DFT results

Q: What does r2SCAN give for the 11 O atoms (those within 4 Å of the defect) at an O vacancy (charge 0; the missing O was bonded to 1 In and 2 Ga; nearest metals Ga at 1.9 Å, In at 2.2 Å, Ga at 3.0 Å, In at 3.0 Å and Zn at 3.5 Å) in am-InGaZnO₄ (remark: not checked against measurements; a learned potential made the glass; includes a lasting rearrangement of the glass)?
A: The mean initial-state O 1s core-level shift (CLS) in binding energy vs. the same atoms without the defect is -0.07 eV.